amorphous InGaZnO4 with a low mass density of 5.53 g cm⁻³, H atom (of a hydroxyl; nearest O at 0.982 and 1.89 Å; its O has In at 2.13 Å (which has 5 O), In at 2.16 Å (6 O)) at interstitial H (charge -1; as a hydroxyl; nearest metals Zn at 2.3 Å, In at 2.5 Å, In at 2.6 Å, In at 3.0 Å and Ga at 3.5 Å) / LAK on r2SCAN geometries (remark: such values missed their lab check, which had only other elements; a learned potential made the glass; metals trap two of the electrons, and in HSE06 such forms are almost never as stable as charge +1; includes a lasting rearrangement of the glass) / C_Q(²H) 0.240 MHz / EFG asymmetry parameter η 0.03